Calculated properties

(100) face of Si0.5Ge0.5 with a dimer reconstruction of 2×1 periodicity and one chemisorbed chlorine per dimer atom, one impact of a neutral 25 eV Kr atom, impinging normally, impact parameters 0.53 Å (Cl, 2.0 Å above the top) and 1.22 Å (Ge, at the top), slab 0 K
functional: r2SCAN molecular dynamics
remark: not checked against measurements; one trajectory, not a mean
kinetic energy of the reflected Kr: 0.99 eV
share of its energy that the reflected Kr keeps: 4.0 %
exit angle of the reflected Kr (from the normal): 7 degrees
scattering angle of the reflected Kr (from its incident direction): 173 degrees